Calculated properties

HSE06 run on ZnIn3SnP5 (C222) finished: calculated band gap = 1.36 eV